Compound; Space group; Functional; Remark; Theoretical electronic band gap [eV]; experimental value
orthorhombic Sr2ScGaO5; -; DD-RSH-CAM with spin-orbit coupling; -; 6.0; -
Ba24MnSn7O40; I-4; HSE06; -; 3.0; -
Hg3Cd8TcTe12; P1; HSE06; -; 1.0; -
orthorhombic tetraindium tritelluride (In4Te3); Pnnm, No. 58; HSEsol; -; 0.5; band gap = 0.48 eV (In4Se3 type, orthorhombic, direct)
Bi16Sn15WO56; P-1; HSE06; -; 1.0; -
hexagonal Pb1 Pd1 Pr1; P-62m, No. 189; r2SCAN; 4f levels left out; 0.0; -
tetragonal As4 In2 Sn1 Zn1; I-42m, No. 121; G0W0 with spin-orbit coupling; -; 0.4; -
chalcopyrite copper aluminum selenide; I-42d, No. 122; DD-RSH-CAM with spin-orbit coupling; -; 3.0; band gap = 2.7 eV
monoclinic tricalcium tellurate (Ca3TeO6); P21/c, No. 14; r2SCAN+rVV10; -; 4.4; -
alpha-lead tin tetrafluoride; P4/nmm, No. 129; G0W0 with spin-orbit coupling; -; 5.3; PbSnF4 (fluorite, Fm-3m): band gap = 3.5 eV (quenched to room temperature)
monoclinic Pb2 Rb2 Se3; P21/c, No. 14; r2SCAN+rVV10; -; 1.3; -
tetragonal iron trialuminide (FeAl3); P42/mnm, No. 136; HSE06; -; 0.7; -
tetragonal Al1 Cu1 Hg2 Se4; I-42m, No. 121; r2SCAN+rVV10; -; 0.2; -
orthorhombic Al1 Ca1 Ga1 Se4; Ama2, No. 40; DD-r2SCANH with spin-orbit coupling; -; 3.7; -
CrSi2-type tantalum digermanide; -; r2SCANh; -; 0.0; band gap = 0 eV (C40, a metal, no gap)
monoclinic In1 O6 Ru1 Sr2; C2/m, No. 12; HSE06; -; 2.6; -